When triclinic MgMn$_8$Si$_{10}$O$_{30}$ [P1, #1] is calculated with r2SCAN+U, the average volume of magnesium atoms by Bader partitioning is 5.3 Å^3, the average volume of manganese atoms by Bader partitioning is 9.9 Å^3, the average volume of silicon atoms by Bader partitioning is 2.8 Å^3 and the average volume of oxygen atoms by Bader partitioning is 15.1 Å^3.
We ran r²SCAN on CaMnFeSi2 [I-4m2] and found that its average volume of calcium atoms by Bader partitioning is 12.7 Å^3, its average volume of manganese atoms by Bader partitioning is 13.6 Å^3, its average volume of iron atoms by Bader partitioning is 14.5 Å^3 and its average volume of silicon atoms by Bader partitioning is 20.5 Å^3.
When monoclinic Na$_3$TlY$_2$O$_6$ [C2/m, #12] is calculated with r²SCAN, the average volume of sodium atoms by Bader partitioning is 8.4 Å^3, the average volume of thallium atoms by Bader partitioning is 16.4 Å^3, the average volume of yttrium atoms by Bader partitioning is 12.3 Å^3 and the average volume of oxygen atoms by Bader partitioning is 16.3 Å^3.
We ran r²SCAN on orthorhombic Hf$_5$ZrFe$_6$ [Cmmm, #65] and found that its average volume of hafnium atoms by Bader partitioning is 14.0 Å^3, its average volume of zirconium atoms by Bader partitioning is 13.7 Å^3 and its average volume of iron atoms by Bader partitioning is 17.1 Å^3.